InAlN2 in R-3m, +0.8% (11-20) biaxial strain by r²SCAN -> c-axis length 15.41 Å, mass per unit volume 6.675 g/cm^3, avg. NN distance rNN 2.142 Å, shortest N–X distance (X in the first shell) 2.090 Å, maximum first-shell bond length around nitrogen 2.300 Å, strain component in the direction normal to (11-20) -0.424 %
Cs4Sn3PbSb4 in P3m1, -0.8% (10-10) biaxial strain by HSE06 -> c-axis length 7.008 Å, mass per unit volume 5.263 g/cm^3, avg. NN distance rNN 3.214 Å, shortest Pb–X distance (X in the first shell) 3.001 Å, maximum first-shell bond length around lead 3.014 Å, strain component in the direction normal to (10-10) 0.606 %
InHCl in I4/mmm by r²SCAN (remark: doubtful: two programs disagree under PBEsol) -> c-axis length 17.39 Å
GaAlN2 in P3m1, +1.2% biaxial strain in the (10-10) plane by r²SCAN -> c-axis length 5.158 Å, mass per unit volume 4.664 g/cm^3, avg. NN distance rNN 1.915 Å, shortest Ga–X distance (X in the first shell) 1.941 Å, maximum first-shell bond length around gallium 1.981 Å, strain component in the direction normal to (10-10) -0.714 %
BaCuSn3 in I4mm, -0.5% biaxial strain in the (100) plane by r²SCAN -> c-axis length 10.96 Å, mass per unit volume 6.901 g/cm^3, avg. NN distance rNN 2.856 Å, shortest Ba–X distance (X in the first shell) 3.633 Å, maximum first-shell bond length around barium 3.862 Å, strain component in the direction normal to (100) 0.557 %
SiGe in R-3m, +2% (11-20) biaxial strain by r²SCAN -> c-axis length 39.25 Å, mass per unit volume 3.784 g/cm^3, avg. NN distance rNN 2.418 Å, shortest Ge–X distance (X in the first shell) 2.437 Å, maximum first-shell bond length around germanium 2.488 Å, strain component in the direction normal to (11-20) -0.785 %
ZnMoN2 in P63mc, +3% (10-10) biaxial strain by r²SCAN -> c-axis length 11.75 Å, mass per unit volume 7.171 g/cm^3, avg. NN distance rNN 2.020 Å, shortest Zn–X distance (X in the first shell) 1.938 Å, maximum first-shell bond length around zinc 2.187 Å, strain component in the direction normal to (10-10) -1.567 %
BePbSb2 in I-42d, +1% (100) biaxial strain by r²SCAN -> c-axis length 12.52 Å, mass per unit volume 6.436 g/cm^3, avg. NN distance rNN 2.587 Å, shortest Sb–X distance (X in the first shell) 2.474 Å, maximum first-shell bond length around antimony 2.476 Å, strain component in the direction normal to (100) -0.934 %